| Formula | Case | Functional | Remark | Ground-state QTAIM charge of Si [e] | Final-state Bader charge of Si, including the core-hole charge [e] |
|---|---|---|---|---|---|
| bare β-Si3N4(0001) | surface Si atom (bonded to 3 N, and to S of the adsorbate; 0.3 Å below the adsorbate-free surface's top heavy atom) beside intact adsorbed H2S, coverage 0.67 per nm² | r2SCAN on r2SCAN+rVV10 geometries | the surface is metastable, as it has a lower form; at best metastable, as a reacted form is lower | 2.96 | 2.66 |
| clean Si(100)-p(2×2) with buckled dimers | surface Si atom (bonded to 3 Si, and to N of the adsorbate; 0.3 Å below the adsorbate-free surface's top heavy atom) beside intact adsorbed trisilylamine, areal coverage of 0.85 per square nanometer | r2SCAN on r2SCAN+rVV10 geometries | at best metastable, as a reacted form is lower | 0.33 | -0.54 |
| am-SiO<sub>2</sub> with a surface concentration of 4.1 Si-CH<sub>3</sub> moieties per nm² | surface Si atom (bonded to 4 O; 2.2 Å below the adsorbate-free surface's top heavy atom) beside reacted ClF3 (split into ClF (with no bond to the surface), CH3F (with CH3 from the slab, with no bond to the surface) and F (on Si)), areal coverage of 0.69 per square nanometer | r2SCAN on r2SCAN+rVV10 geometries | one small patch, and a learned potential made the glass; other products may be lower | 3.23 | 3.49 |